Formula; Symmetry; System; Functional; Remark; Result; measured
BiCa2CdP; Cmc2_1, #36; -; MACE-MPA-0 (machine-learned potential); -; bulk modulus 41 GPa; -
PtSe10V2Zr2; P3m1, #156; -; r²SCAN+rVV10; -; magnetic moment 0.15 μB per atom; -
C2H8CdN2O4Te2; P21/c; at 8 GPa; r²SCAN; -; electron effective mass 1.15 electron masses; -
Hf2Ni4Ru3; C2/m, #12; -; PBEsol; -; "density 11.91 g/cm³; mean distance to the nearest neighbour 2.478 Å; lattice constant a 4.865 Å; lattice constant b 8.486 Å; lattice constant c 6.321 Å; β of the conventional cell 107.0 °"; -
Ag2GaMnSe4; Ama2, #40; -; PBEsol; -; formation energy -0.26 eV per atom; -
CuBiO2; P21/m; -; r²SCAN; doubtful; "density 7.816 g/cm³; shortest distance from Bi to another atom 2.165 Å"; -
Cs2F6Re; P-3m1, #164; -; mBJ; -; largest spin moment on one atom 2.703 μB; -
Cu2Te; P4/nmm, #129; -; vdW-DF3-opt2; -; formation energy 0.08 eV per atom; Cu2Te (phase not stated): formation enthalpy = -10 kcal/mol (298 K)
AgCu3Nb4O12; P1, #1; at 7.5 GPa; rMS-RPBEl; -; theoretical band gap 0.75 eV; -
Ge3PbS4; Pmmm, #47; -; SevenNet-0 (machine-learned potential); -; volume 21.9 Å³ per atom; -
Cd2SSe; I41/amd; -; PBEsol; -; volume 21.1 Å³ per atom; -
ordered Li2PdGa0.5Al0.5; P-6m2, #187; -; PET-OMat-S (machine-learned potential); -; bulk modulus 48 GPa; -
Ir2P2Sr; I4/mmm, #139; uniaxial ε_[110] = +3%, ε⊥ = 0; rSCAN; -; theoretical band gap 0.00 eV; -
Fe2La2O3S2; I4/mmm, #139; -; HSE06; -; magnetic moment 0.89 μB per atom; -
Mn4Se8Sn; R-3m, #166; spin polarization neglected; LDA; -; theoretical band gap 0.00 eV; -
ordered Mo0.5W0.5Co2Ni; Cmmm, #65; (010) in-plane biaxial strain of -2.4%; EAM (force field); doubtful: it relaxed to a cell whose proportions differ from the given one's by over 8%; "energy relative to the unstrained cell 9.215 meV/atom; mean in-plane stress, positive in tension -5.777 GPa"; -
AlBi2O6Ru; R-3, #148; -; revTPSS; -; "density of states within about 0.2 eV of the Fermi level 0.421 states/eV per atom; spin polarisation near the Fermi level -95.49 %; largest spin moment on one atom 0.721 μB"; -
CSn; P6_3mc, #186; -; PBEsol; -; energy relative to the P3m1 structure -0.84 meV/atom; -
Al4NiRh3; P4/mmm, #123; -; PBEsol; -; formation energy -0.98 eV per atom; -
Rb2CrCl2Br2; I4/mmm; spins ferromagnetic; HSEsol; -; magnetic moment 0.57 μB per atom; -
SeTeZr; I2_12_12_1, #24; -; evGW0@r²SCAN; -; "theoretical smallest direct gap 2.702 eV; median energy of the optical transitions 5.132 eV"; -
AuIn4La2Li; Amm2, #38; -; HSE06; -; volume 25.0 Å³ per atom; -
Nb2Ni2Zn3; C2/m; -1% uniaxial strain along [010]; SevenNet-l3i5 (machine-learned potential); -; "energy relative to the unstrained cell 0.305 meV/atom; uniaxial stress, positive in tension -0.662 GPa"; -
Al4CuNiRh2; Amm2, #38; -; HSE06; -; formation energy -0.89 eV per atom; -